DFT results

[r2SCAN+rVV10, averaged at 300 K] Sr3Ga2O6 (space group P21): mean hole effective mass mh* = 15.79 mₑ
[r2SCAN+rVV10, without spin-orbit coupling, averaged at 300 K, over all directions] CsLaS3Zn (space group #63): mean hole effective mass mh* = 2.02 mₑ
[r2SCAN+rVV10, averaged at 300 K] Ga4K2O7 (space group #14): mean hole effective mass mh* = 8.77 mₑ
[r2SCAN+rVV10, without spin-orbit coupling, averaged at 300 K, over all directions] Hf3Li4S8 (space group #166): mean hole effective mass mh* = 0.80 mₑ
[r2SCAN+rVV10, without spin-orbit coupling, averaged at 300 K, over all directions] AsBiCd2O6 (space group #36): mean hole effective mass mh* = 9.63 mₑ
[r2SCAN+rVV10, averaged at 300 K] AgAlCd2Se4 (space group #121): mean hole effective mass mh* = 1.34 mₑ
[r2SCAN, averaged at 300 K, over all directions] HgS3Sr2 (space group #43): mean hole effective mass mh* = 1.10 mₑ
[r2SCAN, without spin-orbit coupling, averaged at 300 K, over all directions] kyanite (Al2O5Si) (space group #2): mean hole effective mass mh* = 2.74 mₑ